BEEF-vdW predicts that the (101) facet of Sc5AuAl4 [P4/mmm, tetragonal] (film thickness 9.9 Å) has an E_vac − EF of 3.78 eV.
GAM gives the (001) facet of NbCo [Pnma, orthorhombic] (film thickness 5.0 Å) an E_vac − EF of 3.90 eV.
DFT (LDA) gives the (110) surface of CaRu2Ga3 [Cmcm] (6.0 Å film) an E_vac − EF of 3.70 eV.
DFT-HSE06 predicts that the (10-10) surface of Sc6WSb2 [P-62m] (19.6 Å film) has an E_vac − EF of 2.94 eV.
HSEsol gives the (100) facet of PtCu3Zn [C2/m, monoclinic] (film thickness 8.2 Å) an E_vac − EF of 4.34 eV.
DFT-PBEsol predicts that the (010) facet of Mg2La3In4 [C2/m, monoclinic] (film thickness 5.0 Å) has an E_vac − EF of 3.65 eV.
r²SCAN+rVV10 gives an atomically thin sheet of zinc indium selenide [P3m1, trigonal] (1-layer slab) (remark: doubtful) an E_vac − EF of 6.52 eV.
DFT-HSE06 predicts that the (100) facet of FeRhPd [P4/nmm, tetragonal] (film thickness 5.4 Å) (remark: doubtful: the cells may differ in a second way, such as a distortion that only some of them made, so their differences needn't come from the stated change) has an E_vac − EF of 4.33 eV.
DFT-r2SCAN predicts that the (11-20) surface of LaTaSi3 [P63/mmc] (6.2 Å film) has an E_vac − EF of 4.53 eV.
HISS gives the (100) facet of Ti2Co2In [P4/mbm, tetragonal] (film thickness 10.5 Å) an E_vac − EF of 3.57 eV.
HSEsol predicts that the (10-10) surface of Co2Pd [P-62m] (11.7 Å film) has an E_vac − EF of 4.43 eV.
DFT-PBEsol gives a thin film exposing the (10-11) face of Ir3Sn4 (roughly 7 Å in thickness, outermost Sn sites occupied by Si) an E_vac − EF of 5.01 eV.
DFT-r2SCAN gives the (010) surface of Ca3Ni2Ga4 [C2/m] (6.4 Å film) an E_vac − EF of 3.00 eV.
DFT-HSE06 predicts that a thin film exposing the (100) face of SrInP (slab thickness of about 7 Å, indexed in the ordered cell, Sr atoms nearest the surface replaced with Ba) has an E_vac − EF of 3.26 eV.
DFT (LDA) gives the (110) surface of Y2PtAl [P4/mmm] (12.5 Å film) an E_vac − EF of 3.78 eV.
DFT (LDA) predicts that the (001) facet of Sc4BBi2 [I4/mmm, tetragonal] (film thickness 7.5 Å) has an E_vac − EF of 2.98 eV.